Calculated properties

[r2SCAN meta-GGA] BSSe2Y4 [#65]: transverse speed of sound in a polycrystal = 3.287 km/s, elastic Debye temperature = 383.8 K
[MACE-MPA-0 (machine-learned potential)] Hg4Mg2MnTe8Zn [#121]: transverse speed of sound in a polycrystal = 1.548 km/s, elastic Debye temperature = 158.0 K
[PET-OMat-S (machine-learned potential)] Cr2Mn2TaV7 [#107]: transverse speed of sound in a polycrystal = 2.723 km/s, elastic Debye temperature = 388.6 K
[DFT (PBEsol)] NaSO2Br [P21/m]: transverse speed of sound in a polycrystal = 1.163 km/s, elastic Debye temperature = 141.7 K